DFT results

crystal & symmetry & functional & CBM effective mass [m0] \\
\hline
In2AlSb3 & I-4m2, No. 119 & r2SCAN meta-GGA & 0.04 \\